Computed values

compound; symmetry; system; theory; remark; result
PbAlO(BO3); Pnma; (100) surface, ending in O (out of 3 O) over B, 2 O (out of 3 O) and O, from the bulk band edges; HSE06; -; ionization energy 7.63 eV
HfZrO4; Pc; Al on Hf's site next to La on Zr's site, an ordered alloy; r²SCAN; Al_Hf–La_Zr can rearrange into a lower defect; pair binding energy (Al_Hf^- + La_Zr^- -> (Al_Hf–La_Zr)^2-, positive if bound) 0.12 eV
Bi0.5Y1.5Ir2O7; Fd-3m; configurationally random alloy; r²SCAN; -; "alloy mixing energy E_mix -4.5 meV per atom; solid-solution interaction parameter W -0.133 eV per shared site; net spin moment ms 0.09 μB per atom; crystal density 9.20 g/cm³; relative volume of mixing ΔV_mix/V_Vegard -0.2 %"
orthorhombic Mg5RhY(100); Cmcm; Mg5RhY termination above Mg5RhY; r²SCAN; -; "outward shift δz of outer Rh atoms with respect to mid-slab -0.33 angstrom; outward shift δz of outer Y atoms with respect to mid-slab -0.14 angstrom"